Compound  Space group  System  Theory  Remark  Result
wurtzite GaN  -  F-P pair (F(N)–P(N)), +1 charge state, S = 1/2, symmetry close to C1  r²SCAN on HSE06 geometries  this charge is never the stable one  N↑ − N↓ summed over all F atoms 0.10 electrons; N↑ − N↓ summed over all Ga atoms 0.53 electrons; N↑ − N↓ summed over all N atoms 0.34 electrons; N↑ − N↓ summed over all P atoms 0.03 electrons
MgO  Fm-3m  F on O's site next to Sc on Mg's site, charge 0, spin 1, about Cs symmetry  DD-PBE0 on HSE06 geometries  the ground state is unsure  N↑ − N↓ summed over all F atoms 0.17 electrons; N↑ − N↓ summed over all Mg atoms 0.51 electrons; N↑ − N↓ summed over all O atoms 0.37 electrons; N↑ − N↓ summed over all Sc atoms 0.95 electrons
bixbyite In2O3  -  Mg-F pair (Mg(In)–F(i)), charge state -1, total spin 1/2, In site with CN = 6 (avg. In–O 2.18 Å), point group ≈ C1  PBEsol on HSE06 geometries  a lower, rearranged state exists  N↑ − N↓ summed over all F atoms 0.07 electrons; N↑ − N↓ summed over all In atoms -0.01 electrons; N↑ − N↓ summed over all Mg atoms 0.00 electrons; N↑ − N↓ summed over all O atoms 0.94 electrons
beta-Ga2O3  -  F-Fe pair (F(O)–Fe(Ga)), defect charge +1, electron spin 5/2, O site with 3 O–Ga bonds averaging 1.91 Å and Ga site with 6 Ga–O bonds averaging 2.00 Å, symmetry approx. C1  PBEsol on HSE06 geometries  -  N↑ − N↓ summed over all F atoms 0.05 electrons; N↑ − N↓ summed over all Fe atoms 4.05 electrons; N↑ − N↓ summed over all Ga atoms 0.06 electrons; N↑ − N↓ summed over all O atoms 0.84 electrons
alpha-quartz GeO2  P3121  F on O's site next to Y on Ge's site, charge -1, spin 1/2, about C1 symmetry  PBEsol on HSE06 geometries  this charge is never the stable one  N↑ − N↓ summed over all F atoms 0.13 electrons; N↑ − N↓ summed over all Ge atoms 0.44 electrons; N↑ − N↓ summed over all O atoms 0.40 electrons; N↑ − N↓ summed over all Y atoms 0.04 electrons
ferroelectric orthorhombic HfO2  -  F-Mg pair (F(O)–Mg(Hf)), charge state 0, total spin 1/2, O site with CN = 3 (avg. O–Hf 2.10 Å), point group ≈ C1  HSE06  this charge is never the stable one; the electron may be partly the host's own  N↑ − N↓ summed over all F atoms 0.00 electrons; N↑ − N↓ summed over all Hf atoms -0.03 electrons; N↑ − N↓ summed over all Mg atoms -0.01 electrons; N↑ − N↓ summed over all O atoms 1.03 electrons
HfZrO4  No. 7  F-Sc pair (F(O)–Sc(Hf)), polar orthorhombic phase, alternating Hf/Zr (001) layers, charge state +1, S = 1/2, O site coordinated by 2 Hf and 1 Zr (average distance 2.11 Å), approximately C1 symmetry  PBEsol on HSE06 geometries  a lower, rearranged state exists  N↑ − N↓ summed over all F atoms 0.00 electrons; N↑ − N↓ summed over all Hf atoms -0.01 electrons; N↑ − N↓ summed over all O atoms 1.04 electrons; N↑ − N↓ summed over all Sc atoms -0.01 electrons; N↑ − N↓ summed over all Zr atoms -0.03 electrons
anatase (TiO2)  -  F-Y pair (F(O)–Y(Ti)), defect charge +1, electron spin 1/2, point symmetry close to C_2v  PBEsol on HSE06 geometries  a lower, rearranged state exists  N↑ − N↓ summed over all F atoms 0.00 electrons; N↑ − N↓ summed over all O atoms 1.05 electrons; N↑ − N↓ summed over all Ti atoms -0.05 electrons; N↑ − N↓ summed over all Y atoms 0.00 electrons
rutile SnO2  -  F-Ga pair (F(O)–Ga(Sn)), charge state +1, total spin 1/2, point group approx. Cs  r²SCAN on HSE06 geometries  -  N↑ − N↓ summed over all F atoms 0.00 electrons; N↑ − N↓ summed over all Ga atoms -0.01 electrons; N↑ − N↓ summed over all O atoms 1.03 electrons; N↑ − N↓ summed over all Sn atoms -0.02 electrons